Simulation summary

Formula, System, Theory, Remark, Result
aqueous [Ga(CHO2)(H2O)5]²⁺, "octahedral, singlet, ligand bound by 1 carboxyl O; ligand, in any protonation state: formate", B3LYP-D4/C-PCM with no outer waters, -, O-H bond length of the most positive H 0.974 Å; zero-point energy 394.1 kJ/mol; coordination number of Ga 6
removal of one neutral CO fragment from the free Co(CO)3(NO)⁻ ion to leave Co(CO)2(NO)⁻, -, ωB97M-V//ωB97X-D3(BJ), not checked against measurements; spin-contaminated, dissociation energy at 0 K 0.76 eV